First-principles data

corundum (aluminum oxide), Os-for-Al substitution (Os_Al), charge +2, spin 3/2, about C3 symmetry, nucleus: O with 3 Al at 1.90 to 2.07 Å and 1 Os at 1.91 Å, 1.91 Å from the atom with the most spin, mean of 3 alike; PBEsol on HSE06 geometries; ¹⁷O hyperfine coupling (Axx + Ayy + Azz)/3 -1.90 MHz; anisotropic ¹⁷O hyperfine coupling constant b (A∥ = a + 2b) 5.12 MHz; electric quadrupole interaction constant eQV_zz/h of O-17 -3.14 MHz; integrated spin magnetization in the atom's Voronoi volume 0.200 electrons
HfZrO4 (HZO) (Pc), N-for-O substitution complexed with a W-for-Hf substitution (N_O–W_Hf), polar orthorhombic phase, Hf and Zr in alternate (001) planes, charge -1, spin 1, on the O site with 2 Hf and 2 Zr at a mean 2.19 Å, about C1 symmetry, nucleus: O with 1 W at 2.06 Å, 1 Hf at 2.13 Å and 1 Zr at 2.14 Å, 2.06 Å from the atom with the most spin; DD-PBE0 on HSE06 geometries; ¹⁷O hyperfine coupling (Axx + Ayy + Azz)/3 2.54 MHz; anisotropic ¹⁷O hyperfine coupling constant b (A∥ = a + 2b) 1.99 MHz; electric quadrupole interaction constant eQV_zz/h of O-17 2.74 MHz; integrated spin magnetization in the atom's Voronoi volume 0.069 electrons
HfO2 (hafnia) (Pca2_1), Ti-for-Hf substitution complexed with H at an interstitial site (Ti_Hf–H_i), charge 0, spin 1/2, about C1 symmetry, nucleus: O with 1 Ti at 2.08 Å and 3 Hf at 2.12 to 2.22 Å, 2.08 Å from the atom with the most spin; DD-PBE0 on HSE06 geometries (remark: the electron may be partly the host's own); ¹⁷O hyperfine coupling (Axx + Ayy + Azz)/3 2.76 MHz; anisotropic ¹⁷O hyperfine coupling constant b (A∥ = a + 2b) -2.32 MHz; electric quadrupole interaction constant eQV_zz/h of O-17 -1.07 MHz; integrated spin magnetization in the atom's Voronoi volume 0.017 electrons
rutile TiO2 (P42/mnm), Ru on Ti's site, charge +2, spin 1, about C2 symmetry, nucleus: O with 2 Ti at 1.93 Å and 1 Ru at 2.07 Å, 2.07 Å from the atom with the most spin; DD-PBE0 on HSE06 geometries; ¹⁷O hyperfine coupling (Axx + Ayy + Azz)/3 0.50 MHz; anisotropic ¹⁷O hyperfine coupling constant b (A∥ = a + 2b) -1.37 MHz; electric quadrupole interaction constant eQV_zz/h of O-17 -3.59 MHz; integrated spin magnetization in the atom's Voronoi volume 0.017 electrons
HfSiO4 (I41/amd), P on Si's site next to a vacancy of O, charge 0, spin 1/2, about Cs symmetry, nucleus: O with 1 P at 1.64 Å and 2 Hf at 2.14 to 2.24 Å, 4.3 Å from the atom with the most spin, mean of 2 alike; PBEsol on HSE06 geometries (remark: this charge is never the stable one); ¹⁷O hyperfine coupling (Axx + Ayy + Azz)/3 -36.7 MHz; anisotropic ¹⁷O hyperfine coupling constant b (A∥ = a + 2b) -4.19 MHz; electric quadrupole interaction constant eQV_zz/h of O-17 -4.38 MHz; integrated spin magnetization in the atom's Voronoi volume 0.030 electrons
rutile germania, Tc-for-Ge substitution (Tc_Ge), charge -1, spin 1, about D2h symmetry, nucleus: O with 2 Ge at 1.84 Å and 1 Tc at 2.00 Å, 2.0 Å from the atom with the most spin, mean of 2 alike; DD-PBE0 on HSE06 geometries; ¹⁷O hyperfine coupling (Axx + Ayy + Azz)/3 4.17 MHz; anisotropic ¹⁷O hyperfine coupling constant b (A∥ = a + 2b) -2.77 MHz; electric quadrupole interaction constant eQV_zz/h of O-17 7.15 MHz; integrated spin magnetization in the atom's Voronoi volume 0.069 electrons
antiferrodistortive STO, Ru-for-Ti substitution (Ru_Ti), charge 0, spin 1, about C1 symmetry, nucleus: O with 1 Ru at 1.90 Å, 1 Ti at 2.07 Å and 3 Sr at 2.65 to 2.77 Å, 1.9 Å from the atom with the most spin; r²SCAN on HSE06 geometries (remark: some of the distortion may be the host's own; in a test radical the isotropic part was over 25% off the all-electron value); ¹⁷O hyperfine coupling (Axx + Ayy + Azz)/3 -12.5 MHz; anisotropic ¹⁷O hyperfine coupling constant b (A∥ = a + 2b) 8.09 MHz
wurtzite zinc oxide (P6_3mc), Ag-for-Zn substitution complexed with an In-for-Zn substitution (Ag_Zn–In_Zn), charge +1, spin 1/2, about C1 symmetry, nucleus: O with 3 Zn at 1.94 to 1.99 Å and 1 Ag at 2.06 Å, 2.06 Å from the atom with the most spin; HSE06; ¹⁷O hyperfine coupling (Axx + Ayy + Azz)/3 -21.9 MHz; anisotropic ¹⁷O hyperfine coupling constant b (A∥ = a + 2b) -25.7 MHz; electric quadrupole interaction constant eQV_zz/h of O-17 -2.12 MHz; asymmetry parameter η 0.36; integrated spin magnetization in the atom's Voronoi volume 0.152 electrons; local s-channel spin population (PAW-sphere projection) 0.004 electrons
bixbyite indium(III) oxide, Os-for-In substitution (Os_In), charge +2, spin 3/2, on the In site with 6 O at a mean 2.18 Å, about S6 symmetry, nucleus: O with 1 Os at 1.97 Å and 3 In at 2.24 to 2.33 Å, 1.97 Å from the atom with the most spin, mean of 6 alike; DD-PBE0 on HSE06 geometries; ¹⁷O hyperfine coupling (Axx + Ayy + Azz)/3 -2.28 MHz; anisotropic ¹⁷O hyperfine coupling constant b (A∥ = a + 2b) 3.13 MHz; electric quadrupole interaction constant eQV_zz/h of O-17 -3.59 MHz; integrated spin magnetization in the atom's Voronoi volume 0.108 electrons
zircon-type ZrSiO4, Al-for-Si substitution complexed with an Al-for-Si substitution (Al_Si–Al_Si), charge -1, spin 1/2, about Cs symmetry, nucleus: O with 1 Al at 1.73 Å and 2 Zr at 2.05 to 2.20 Å, 2.78 Å from the atom with the most spin, mean of 2 alike; r²SCAN on HSE06 geometries (remark: this charge is never the stable one; in a test radical the isotropic part was over 25% off the all-electron value); ¹⁷O hyperfine coupling (Axx + Ayy + Azz)/3 -7.92 MHz; anisotropic ¹⁷O hyperfine coupling constant b (A∥ = a + 2b) -9.98 MHz
beta-gallium(III) oxide, Al-for-Ga substitution complexed with a Zn-for-Ga substitution (Al_Ga–Zn_Ga), charge +1, spin 1, on the Ga site with 4 O at a mean 1.84 Å and the Ga site with 6 O at a mean 2.00 Å, about C1 symmetry, nucleus: O with 3 Ga at 1.87 to 2.03 Å, 3.91 Å from the atom with the most spin; HSE06; ¹⁷O hyperfine coupling (Axx + Ayy + Azz)/3 -28.6 MHz; anisotropic ¹⁷O hyperfine coupling constant b (A∥ = a + 2b) -21.1 MHz; electric quadrupole interaction constant eQV_zz/h of O-17 1.04 MHz; asymmetry parameter η 0.33; integrated spin magnetization in the atom's Voronoi volume 0.248 electrons; local s-channel spin population (PAW-sphere projection) 0.009 electrons
monoclinic ZrO2 (P21/c), Si on Zr's site next to Ta on Zr's site, charge 0, spin 1/2, about C1 symmetry, nucleus: O with 1 Si at 1.66 Å and 2 Zr at 2.14 to 2.20 Å, 1.66 Å from the atom with the most spin; DD-PBE0 on HSE06 geometries (remark: this charge is never the stable one); ¹⁷O hyperfine coupling (Axx + Ayy + Azz)/3 -64.3 MHz; anisotropic ¹⁷O hyperfine coupling constant b (A∥ = a + 2b) -8.75 MHz; electric quadrupole interaction constant eQV_zz/h of O-17 -3.29 MHz; integrated spin magnetization in the atom's Voronoi volume 0.055 electrons
MgO (Fm-3m), S on O's site, charge +3, spin 1/2, about C1 symmetry, nucleus: O with 6 Mg at 2.12 to 2.28 Å, 2.51 Å from the atom with the most spin; r²SCAN on HSE06 geometries (remark: this charge is never the stable one; in a test radical the isotropic part was over 25% off the all-electron value); ¹⁷O hyperfine coupling (Axx + Ayy + Azz)/3 -51.8 MHz; anisotropic ¹⁷O hyperfine coupling constant b (A∥ = a + 2b) -48.8 MHz
sinoite (disilicon dinitride oxide), Al-for-Si substitution complexed with a P-for-Si substitution (Al_Si–P_Si), charge -1, spin 1/2, about C1 symmetry, nucleus: O with 1 P at 1.61 Å and 1 Al at 1.78 Å, 1.61 Å from the atom with the most spin; HSE06 (remark: this charge is never the stable one); ¹⁷O hyperfine coupling (Axx + Ayy + Azz)/3 -84.2 MHz; anisotropic ¹⁷O hyperfine coupling constant b (A∥ = a + 2b) -32.5 MHz; electric quadrupole interaction constant eQV_zz/h of O-17 -4.85 MHz; asymmetry parameter η 0.59; integrated spin magnetization in the atom's Voronoi volume 0.186 electrons; local s-channel spin population (PAW-sphere projection) 0.010 electrons
rutile tin dioxide, In-for-Sn substitution complexed with H at an interstitial site (In_Sn–H_i), charge +1, spin 1/2, about C1 symmetry, nucleus: O with 2 Sn at 2.17 to 2.18 Å and 1 In at 2.30 Å, with the most spin; DD-PBE0 on HSE06 geometries; ¹⁷O hyperfine coupling (Axx + Ayy + Azz)/3 -51.6 MHz; anisotropic ¹⁷O hyperfine coupling constant b (A∥ = a + 2b) -131 MHz; electric quadrupole interaction constant eQV_zz/h of O-17 -13.6 MHz; integrated spin magnetization in the atom's Voronoi volume 0.899 electrons